First-principles data

HSE06-D3(BJ)//r2SCAN+rVV10 run on otherwise H-covered Si(001)-2×1, reaction SiHCl3(g) → SiHCl2* + Cl* (dissociative adsorption) at neighbouring atoms of two dimers in one row (bare Si and bare Si), 2.36 nm² cell (remark: not checked against measurements) finished: adsorption energy before reaction (negative if bound) = -0.59 eV, reaction energy (from the separated reactants to the product) = -2.81 eV